First-principles data

compound, space group, system, method, remark, work function [eV]
ordered Ba0.8Sr0.2Au(110) surface, "P4/mmm, No. 123", 8.3 Å film, HSE, -, 2.42
Mo2Ru3Ni, P-6m2, "(11-20) surface, 8.2 Å film", LDA, doubtful, 4.16
Au4 Mg1 Y1 Zn2, -, "(11-20)-cut slab, about 9 Å thick, with Cu for the outermost Au", HSE, -, 3.67
AuZnGe, F-43m, "(110) surface, 10.7 Å film", LDA, -, 4.87
Au1 In1 Pd1 Y1(110) surface, "F-43m, No. 216", 9.6 Å film, GGA-PBEsol, -, 3.65
titanium digermanide, -, "(0001)-cut slab, about 11 Å thick, with Hf for the outermost Ti", HSE, -, 3.72
Pt4 Ta3(110) surface, "I4/mmm, No. 139", 7.1 Å film, r2SCAN+SOC, -, 4.84
Ir1 Lu1 Sn1(10-10) surface, "P-62m, No. 189", 6.4 Å film, HSE, -, 3.69
Ni1 Pt2 Zn1(100) surface, "I4/mmm, No. 139", 9.7 Å film, AM05, -, 4.75
Fe3 Mn1 Ni1(11-20) surface, "R3m, No. 160", 4.8 Å film, HSE, doubtful, 3.77
Al2 Ni1 Pt1 Ti2(11-20) surface, "P-6m2, No. 187", 8.7 Å film, r²SCAN, -, 4.77
Ir4CuAl5, P4/mmm, "(110) surface, 8.4 Å film", r2SCAN+D3(BJ), -, 5.04
Ag5 Sn1, -, "(010)-cut slab, about 9 Å thick ({110} on the underlying cubic axes), with Cu for the outermost Ag", r²SCAN, doubtful, 4.29
La2AuAl6Ge4, R-3m, "(10-11) surface, 7.3 Å film", r2SCAN+SOC, -, 3.48
La3Al3Si, Imm2, "(010) surface, 11.0 Å film", LDA, -, 3.40
Ge1 Mn2(10-10) surface, "P6_3/mmc, No. 194", 3.6 Å film, HISS, doubtful, 4.32